First-principles data

compound	case	method	remark	result
Al2O3/As-terminated In0.5Ga0.5As(001)	As atom (bonded to 1 O at 2.00 Å, 1 Ga at 2.51 Å and 1 In at 2.70 Å; bonded to the added O; 1.1 Å into the In0.5Ga0.5As from the interface) at an As dangling bond (backed by one Al, one Ga and one In) with added OH (charge 0; 0.6 Å into the In0.5Ga0.5As from the interface) in a stack	r²SCAN ΔSCF on HSE06 geometries	atoms' shifts narrowly missed their lab check; one small model of the interface; the alloy is an ordered stand-in	core-level As 3d binding-energy shift (relative to the mean line inside the In0.5Ga0.5As without the defect) 1.03 eV
rutile GeO2	As–vacancy defect pair (AsGe–VO), charge -1, atom: As with 5 O at 1.94 to 2.01 Å, part of the defect	HSE06 ΔSCF on r²SCAN geometries	such values missed their lab check	core-level As 3d binding-energy shift (relative to As on Ge's site at charge +1) -2.51 eV
Al2O3/Ga-terminated GaAs(001)	As atom (bonded to 3 Ga at 2.37 to 2.46 Å and 1 Mg at 2.50 Å; bonded to the added Mg; 2.2 Å into the GaAs from the interface) at a Ga dangling bond (backed by two As and one O) with Mg in place of the Ga (charge 0; at the interface) in a stack	PBEsol ΔSCF on HSE06 geometries	atoms' shifts narrowly missed their lab check; one small model of the interface; includes a wider rearrangement of the stack; atoms move off their sites; the defect has rebonded away from its first site	core-level As 3d binding-energy shift (relative to the mean line inside the GaAs without the defect) -0.62 eV; initial-state part of the As 3d shift (relative to the mean line inside the GaAs without the defect) -0.77 eV; final-state (screening) part of the As 3d shift (relative to the mean line inside the GaAs without the defect) 0.15 eV
GaAs	Mg–Sn defect pair (MgGa–SnGa), charge 0, atom: As with 2 Ga at 2.43 Å, 1 Mg at 2.55 Å and 1 Sn at 2.57 Å, 2.6 Å from the defect	PBEsol ΔSCF on r²SCAN geometries	such values missed their lab check; one k-point can split like atoms by about 0.3 eV	core-level As 3d binding-energy shift (relative to the perfect crystal) -0.13 eV